DFT results

r2SCAN+rVV10 predicts that the etch step *Hf + *OH + HCl(g) → *Hf-Cl + H2O(g) (HCl turning OH into H2O) on amorphous HfO2 surface bearing 6.7 OH per square nanometre (1.19 nm² surface cell) (remark: one patch of a glass that a learned potential made) has a length of the new Hf-Cl bond in the product of 2.53 Å.